According to PBEsol, S/Zr(0001) (single adatom) has a distance to the nearest Zr atom (at its lowest site) of 2.49 Å, a height above the clean surface's outermost atom (at its lowest site) of 1.53 Å, a magnitude of its Hirshfeld spin moment (at its lowest site) of 0.00 μB and an energy in the hcp hollow less that in the fcc hollow of 0.049 eV.